Task: estimate the PBEsol result for CuAu-ordered GaInSb2 (uniaxially strained by +2.4% along [100], zero transverse strain) (remark: without LO-TO splitting).
Answer: highest phonon wavenumber at q = 0 (without LO–TO splitting) 198 1/cm

Task: estimate the PBE result for intermetallic FeCoPt [I4mm] (in the FeCoNi lattice).
Answer: average band velocity magnitude at EF 3.262 10⁵ m/s and largest on-site spin moment 2.513 μB